First-principles data

According to DFT-r2SCAN, Rh2CoFeAs4 [Cc] has an average distance from Co to its 10 nearest neighbors of 2.632 Å and an average distance from Fe to its 10 nearest neighbors of 2.627 Å.